Simulation summary

Formula	Symmetry	Method	Near-Fermi-level density of states (DOS, window half-width ≈ 0.4 eV) [states/eV per atom]
Hf3Ta4N7	C2/m	HISS	0.153